Task: estimate the DFT (r2SCAN) result for LaBN (Cmcm).
Answer: ΔEf -1.2 eV per atom